| formula | symmetry | theory | bandgap E_g (QSGW + vertex) [eV] | vertex-corrected QSGW direct band gap [eV] |
|---|---|---|---|---|
| Li2C2 | #71 | QSGW with the vertex | 6.28 | 6.40 |
| half-Heusler ZrRuTe | - | QSGW with the vertex | 1.57 | 1.57 |